Computed values

DFT (r2SCAN) gives Cs₂Sr₂NpO₆ [C2/m, no. 12] a nearest-neighbour bond length d(Np–O) of 2.09 Å, a nearest-neighbour bond length d(Sr–O) of 2.51 Å and a nearest-neighbour bond length d(Cs–O) of 3.03 Å. r²SCAN+rVV10 predicts that RbAuBr2Cl [C2/m] has a nearest-neighbour bond length d(Au–Cl) of 2.31 Å, a nearest-neighbour bond length d(Au–Br) of 2.49 Å and a nearest-neighbour bond length d(Rb–Cl) of 3.32 Å. DFT (r2SCAN) predicts that SrLa₂Zn [P4mm, no. 99] has a nearest-neighbour bond length d(La–Zn) of 3.20 Å, a nearest-neighbour bond length d(Sr–Zn) of 3.38 Å and a shortest La–La bond length of 3.74 Å. DFT (r2SCAN) predicts that Ca2TmPaO6 [R3] has a nearest-neighbour bond length d(Pa–O) of 2.17 Å, a nearest-neighbour bond length d(Tm–O) of 2.20 Å and a nearest-neighbour bond length d(Ca–O) of 2.33 Å. r²SCAN+U gives Ba₃FeGe₅O₁₄ [C2, no. 5] a nearest-neighbour bond length d(Ge–O) of 1.70 Å, a nearest-neighbour bond length d(Fe–O) of 2.14 Å and a nearest-neighbour bond length d(Ba–O) of 2.58 Å. r²SCAN+rVV10 gives Sr₃InO [P6₃/mmc, no. 194] a nearest-neighbour bond length d(Sr–O) of 2.54 Å and a nearest-neighbour bond length d(Sr–In) of 3.67 Å. DFT (r2SCAN) gives LaPd2Zn5 [Immm] a nearest-neighbour bond length d(Pd–Zn) of 2.48 Å and a nearest-neighbour bond length d(La–Pd) of 3.11 Å. r²SCAN+rVV10 gives WOTe₇Br₅ [Pcca, no. 54] a nearest-neighbour bond length d(W–O) of 1.75 Å, a nearest-neighbour bond length d(W–Br) of 2.51 Å, a shortest Te–Te bond length of 2.76 Å and a nearest-neighbour bond length d(Te–Br) of 3.27 Å. DFT (r2SCAN) predicts that La₂RhGe₃ [Pmm2, no. 25] has a nearest-neighbour bond length d(Rh–Ge) of 2.43 Å, a shortest Ge–Ge bond length of 2.50 Å, a nearest-neighbour bond length d(La–Rh) of 3.19 Å and a nearest-neighbour bond length d(La–Ge) of 3.20 Å. DFT (r2SCAN) predicts that Sr₅Pt₂In [I4/mcm, no. 140] has a shortest Pt–Pt bond length of 2.84 Å, a nearest-neighbour bond length d(Sr–Pt) of 3.19 Å and a nearest-neighbour bond length d(Sr–In) of 3.56 Å. DFT (r2SCAN) predicts that Cs₃CmF₆ [P2₁/c, no. 14] has a nearest-neighbour distance d(Cm–F) of 2.28 Å and a nearest-neighbour bond length d(Cs–F) of 2.90 Å. DFT (r2SCAN) gives CaScF₅ [Immm, no. 71] a nearest-neighbour bond length d(Sc–F) of 1.99 Å and a nearest-neighbour bond length d(Ca–F) of 2.18 Å. DFT (r2SCAN) gives LaPt₃As [P4/nmm, no. 129] a nearest-neighbour bond length d(Pt–As) of 2.39 Å and a nearest-neighbour bond length d(La–Pt) of 3.06 Å. DFT (r2SCAN) predicts that TiV₄Mn [C2/m, no. 12] has a shortest V–V bond length of 2.49 Å, a nearest-neighbour bond length d(V–Mn) of 2.55 Å and a nearest-neighbour bond length d(Ti–V) of 2.65 Å. r²SCAN+rVV10 predicts that C₄H₄ClN₃ [Cmce, no. 64] has a nearest-neighbour bond length d(H–N) of 1.02 Å, a nearest-neighbour bond length d(C–H) of 1.09 Å, a nearest-neighbour bond length d(C–N) of 1.33 Å, a shortest C–C bond length of 1.39 Å and a nearest-neighbour bond length d(C–Cl) of 1.73 Å. DFT (r2SCAN) predicts that Mg₃Au₃Ga₂ [C2/m, no. 12] has a nearest-neighbour bond length d(Au–Ga) of 2.69 Å and a nearest-neighbour bond length d(Mg–Au) of 2.75 Å.